Calculated properties

Compound	Space group	Case	Theory	Result
bulk Janus 3R-MoSSe	-	-1.5% equibiaxial strain in (0001)	r²SCAN+D3(BJ)	strain-induced change in total energy 7.348 meV/atom; average in-plane normal stress (+ tensile, − compressive) -4.040 GPa
Ge2PbTe3	Cm	-2% equibiaxial strain in (001)	SevenNet-0 (machine-learned potential)	strain-induced change in total energy 3.980 meV/atom; average in-plane normal stress (+ tensile, − compressive) -1.112 GPa
AlO3Pb	P-31m	uniaxial [11-20] strain of -0.5%	DFT-PBEsol	strain-induced change in total energy 0.189 meV/atom; σ_uniaxial (tensile > 0) -0.804 GPa
Na2PbCdCl6	R3	+1% uniaxial strain along [1-100]	DFT-PBEsol	strain-induced change in total energy 0.182 meV/atom; σ_uniaxial (tensile > 0) 0.223 GPa
AuGaHf	F-43m	ε_biax = +3% in the (001) plane, all other strains zero	DFT-PBEsol	strain-induced change in total energy 29.40 meV/atom; average in-plane normal stress (+ tensile, − compressive) 7.649 GPa
F8MgSrZn2	Cmmm	ε_biax = +2.4% in the (001) plane, all other strains zero	PET-MAD-S 1.6 (machine-learned potential)	strain-induced change in total energy 8.450 meV/atom; average in-plane normal stress (+ tensile, − compressive) 4.058 GPa
Cu2MgSeSiTe3	Cm	+1.5% equibiaxial strain in (001)	PET-MAD-S 1.6 (machine-learned potential)	strain-induced change in total energy 2.217 meV/atom; average in-plane normal stress (+ tensile, − compressive) 0.892 GPa
Mg2O4Ti	P-3m1	+3% shear deformation between [1-100] and [0001]	DFT-PBEsol	strain-induced change in total energy 1.275 meV/atom; σ_shear 1.222 GPa